L12 PdCu3 (space group Pm-3m), (111) surface, 8.4 Å film; DFT-PBEsol; workfunction 4.97 eV
Pb₃Sn₂SeTe₄ (space group I4mm, tetragonal), (100) face, d_slab = 6.7 Å; DFT-PBEsol; mean NN distance 2.877 angstrom; separation of the film's two opposite outermost atomic planes 4.507 angstrom; separation of the closest pair of atoms 2.557 angstrom